First-principles data

the gas-phase ligand exchange Pt(acac)2 + SiH2Cl2 → Pt(acac)Cl + SiH2ClOC(CH3)(CHC(CH3)(O)), acac: acetylacetonate
functional: transition-state theory with Eckart tunneling on PW6B95-D3(BJ)//ωB97X-D3(BJ)
remark: not checked against measurements
log₁₀ of the rate coefficient in cm³ molecule⁻¹ s⁻¹ at 100 °C in the high-pressure limit: -30.1
log₁₀ of the rate coefficient in cm³ molecule⁻¹ s⁻¹ at 200 °C in the high-pressure limit: -26.9
log₁₀ of the rate coefficient in cm³ molecule⁻¹ s⁻¹ at 300 °C in the high-pressure limit: -24.8
log₁₀ of the rate coefficient in cm³ molecule⁻¹ s⁻¹ at 400 °C in the high-pressure limit: -23.3